Computed values

Q: What does rev-vdW-DF2//r²SCAN+rVV10 give for dimethylbis(methylcyclopentadienyl)hafnium adsorbed on a-SiO2 with a surface OH coverage of 4.1 per nm² (surface cell area 1.45 nm²) (remark: not checked against measurements; one patch of a glass that a learned potential made; the slab has a lower form)?
A: The adsorption energy for molecular (undissociated) adsorption, negative if favorable is -0.95 eV.

Task: estimate the rev-vdW-DF2//r²SCAN+rVV10 result for HfCl4 adsorbed on a full inhibitor layer of isopropanol (bound by iPrOH → C3H7O* + ½ H2; 3.8 per nm²) on clean Ru(0001) (surface cell area 1.57 nm²) (remark: not checked against measurements; it binds more strongly between the inhibitors).
Answer: adsorption energy for molecular (undissociated) adsorption, negative if favorable -0.34 eV

Task: estimate the rev-vdW-DF2//r²SCAN+rVV10 result for WCl5 adsorbed on a full inhibitor layer of butanethiol (bound by BuSH → C4H9* + S* + ½ H2; 2.7 per nm²), less one molecule per cell, on clean W(110) (surface cell area 1.48 nm²) (remark: not checked against measurements).
Answer: adsorption energy for molecular (undissociated) adsorption, negative if favorable -4.63 eV

Q: What does r²SCAN+rVV10 give for tetrakis(tert-butoxo)hafnium adsorbed on OH- and NH-terminated β-Si3N4(0001) (6.0 OH/nm², 6.0 NH/nm²) (surface cell area 1.50 nm²) (remark: not checked against measurements; the slab has a lower form)?
A: The adsorption energy for molecular (undissociated) adsorption, negative if favorable is -1.08 eV.